{"formula": "FeB", "sg": "R-3m", "case": "(0001) surface, slab: large", "xc": "DFT-r2SCAN", "adsorption energy E_ads of H at the r2SCAN level [eV]": -0.43}
{"formula": "(101̄2) Hg₃Mg₅ surface", "sg": "P6₃/mcm", "case": "slab: large", "xc": "DFT-r2SCAN", "adsorption energy E_ads of H at the r2SCAN level [eV]": 0.01}
{"formula": "(101) As₂FeMo surface", "sg": "P2₁/m", "case": "slab: large", "xc": "DFT-r2SCAN", "adsorption energy E_ads of H at the r2SCAN level [eV]": -0.13, "adsorption energy E_ads of Cl at the r2SCAN level [eV]": -0.96, "E_ads(H) − E_ads(Cl) (r2SCAN) [eV]": 0.82}
{"formula": "V3Te4", "sg": "C2/m", "case": "(101) surface, slab: large", "xc": "DFT-r2SCAN", "adsorption energy E_ads of H at the r2SCAN level [eV]": 0.63}
{"formula": "hexagonal NiSb", "case": "slab: large", "xc": "DFT-r2SCAN", "adsorption energy E_ads of H at the r2SCAN level [eV]": -0.30, "ΔE_CH₃* (r2SCAN) [eV]": 0.90, "atomic hydrogen adsorption energy minus CH₃ adsorption energy from the r²SCAN meta-GGA [eV]": -1.20}
{"formula": "(401̄) Hf₆N₁₂Sc₅ surface", "sg": "C2/m", "case": "slab: large", "xc": "DFT-r2SCAN", "adsorption energy E_ads of H at the r2SCAN level [eV]": -0.41}
{"formula": "Hf2AlSi3", "sg": "Amm2", "case": "(001) surface, slab: large", "xc": "DFT-r2SCAN", "adsorption energy E_ads of H at the r2SCAN level [eV]": 0.07, "adsorption energy E_ads of N at the r2SCAN level [eV]": -0.95, "E_ads(H) − E_ads(N) (r2SCAN) [eV]": 1.01}
{"formula": "Al₄Au₃Pd₃Zn₂", "sg": "P4/mmm", "case": "slab: large", "xc": "DFT-r2SCAN", "adsorption energy E_ads of H at the r2SCAN level [eV]": 0.05, "ΔE_CO* (r2SCAN) [eV]": -0.85, "atomic hydrogen adsorption energy minus CO adsorption energy from the r²SCAN meta-GGA [eV]": 0.90}
{"formula": "Ta7Si5As6S", "sg": "P-4m2", "case": "(001) surface, slab: large", "xc": "DFT-r2SCAN", "adsorption energy E_ads of H at the r2SCAN level [eV]": 0.30, "ΔE_CO* (r2SCAN) [eV]": -0.46, "atomic hydrogen adsorption energy minus CO adsorption energy from the r²SCAN meta-GGA [eV]": 0.76}
{"formula": "(0001) Fe₃GaSe₂ surface", "sg": "P6₃/mmc", "case": "slab: large", "xc": "DFT-r2SCAN", "adsorption energy E_ads of H at the r2SCAN level [eV]": 0.80, "ΔE_CO* (r2SCAN) [eV]": -0.04, "atomic hydrogen adsorption energy minus CO adsorption energy from the r²SCAN meta-GGA [eV]": 0.84}
{"formula": "Hf", "sg": "P6/mmm", "xc": "DFT-r2SCAN", "remark": "−0.86 eV on another face", "adsorption energy E_ads of H at the r2SCAN level [eV]": -1.28}
{"formula": "(0001) η-Fe₅Si₃ surface", "xc": "DFT-r2SCAN", "adsorption energy E_ads of H at the r2SCAN level [eV]": -0.53, "adsorption energy E_ads of N at the r2SCAN level [eV]": -0.25, "E_ads(H) − E_ads(N) (r2SCAN) [eV]": -0.28}